DFT results

Ca3Co(SeO3)4 [I4_1/a]; r²SCAN+U; ratio of bulk modulus to shear modulus: 3.45; P-wave velocity VP: 4.51 km s⁻¹; shear-wave speed cs: 2.06 km s⁻¹; mean acoustic wave velocity: 2.32 km s⁻¹; Debye characteristic temperature: 273 K; minimum lattice thermal conductivity κ_min: 0.75 W/(m·K)
Zr2NbCo2 [Immm]; DFT (r2SCAN) (remark: metallic, and in good metals electrons carry most of the heat); ratio of bulk modulus to shear modulus: 3.70; P-wave velocity VP: 5.31 km s⁻¹; shear-wave speed cs: 2.37 km s⁻¹; mean acoustic wave velocity: 2.67 km s⁻¹; Debye characteristic temperature: 310 K; minimum lattice thermal conductivity κ_min: 0.85 W/(m·K)
Ba2PtAg [P2_1/m]; DFT (r2SCAN) (remark: metallic, and in good metals electrons carry most of the heat); ratio of bulk modulus to shear modulus: 2.25; P-wave velocity VP: 2.70 km s⁻¹; shear-wave speed cs: 1.43 km s⁻¹; mean acoustic wave velocity: 1.60 km s⁻¹; Debye characteristic temperature: 149 K; minimum lattice thermal conductivity κ_min: 0.30 W/(m·K)
Sc3PN [Cmcm]; DFT (r2SCAN) (remark: metallic, and in good metals electrons carry most of the heat); ratio of bulk modulus to shear modulus: 1.36; P-wave velocity VP: 8.02 km s⁻¹; shear-wave speed cs: 4.88 km s⁻¹; mean acoustic wave velocity: 5.40 km s⁻¹; Debye characteristic temperature: 641 K; minimum lattice thermal conductivity κ_min: 1.6 W/(m·K)